Computed values

compound; space group; system; theory; remark; result
In2Ga3AlAs6; P-4m2, #115; Sn substitutional on Ga (Sn_Ga) (site 2 of 2), 1 out of 6; MACE-MPA-0 (machine-learned potential); -; energy of substitution 0.92 eV
Ti2WCu4Al (010) surface; P21/m, #11; 8.4 Å thick film; DFT (r2SCAN); -; computed E_gap 0.00 eV
Fe5Co3PtNi (110) surface; P4mm, #99; 5.8 Å thick film; HSEsol; -; total magnetic moment per atom 2.24 μ_B/atom
Ca4GaP; P4/mmm, #123; -; hybrid DFT (HSE06); -; incompressibility 35 GPa
TaRhAl2 (110) surface; P4/mmm, #123; 12.4 Å thick film; HSEsol; -; computed E_gap 0.00 eV
MnFe4Pt3Ni4; Pmmm, #47; neutral missing Ni atom (v_Ni) (next to 6 Fe, 2 Ni and 4 Pt), supercell of 48 atoms; DFT (PBEsol); -; "DOS within ~0.4 eV of E_F 0.987 states/eV per atom; DOS spin polarization near E_F -28.09 %; cell spin magnetic moment 71.55 μB; highest spin magnetic moment among all atomic sites 3.139 μB"
Ta3NbIr2Al6; P3m1, #156; -; DFT (r2SCAN); -; mean atomic volume 15.3 A^3/atom
Ag7Cu2; P-1, #2; -; MACE-MPA-0 (machine-learned potential); -; mean atomic volume 16.8 A^3/atom
BaYCuSe3; P21/m, #11; -; MS-PBEl; doubtful; hole conductivity effective mass (directional harmonic mean) 0.918 m_0
Ca3PdGa3Ge2; P31m, #157; Al substitutional on Ge (Al_Ge), 1 out of 6; SOGGA; -; DOS within ~0.4 eV of E_F 0.380 states/eV per atom
Ga3AlIn2Sb3As3; P1, #1; -; DFT (PBEsol); -; mean bond length at the Al site for 4-fold coordination 2.570 Å
ordered Sc0.4Al0.6N; Imm2, #44; neutral missing Al atom (v_Al) (site 1 of 2), relative to the pure elements, supercell of 50 atoms; DFT (PBEsol); -; defect formation energy 9.20 eV